First-principles data

We ran GGA-PBEsol on CsPo [P6$_{3}$/mmc] and found that its minimum optical phonon frequency ω$_{min}$ at the Γ point (imaginary modes negative) is -47.91 cm⁻¹. When sodium hexachlorozirconate [R$\bar{3}$] is calculated with rVV10, the minimum optical phonon frequency ω$_{min}$ at the Γ point (imaginary modes negative) is 41.93 cm⁻¹. We ran GGA-PBEsol on ScZrRuIn [P4mm] and found that its minimum optical phonon frequency ω$_{min}$ at the Γ point (imaginary modes negative) is 106.3 cm⁻¹. We ran GGA-PBEsol on SrRh$_{2}$Zn$_{2}$ [I4/mmm] and found that its minimum optical phonon frequency ω$_{min}$ at the Γ point (imaginary modes negative) is 59.18 cm⁻¹.